crystal	case	functional	minimum energy cost of exchanging two atoms (MLIP) [eV]	ML-potential energy of the most stable other small-cell ordering relative to this one [meV atom⁻¹]
half-Heusler FeTiSb	pair: Fe Ti	a learned potential	2.74	281